DFT results

formula; space group; method; energy relative to the composition-weighted average of Cs₂Ba₂AsSb and Rb₂Ba₂AsSb in their P4mm forms [meV atom⁻¹]
CsRbBa2AsSb; P4mm; PBEsol; 0.742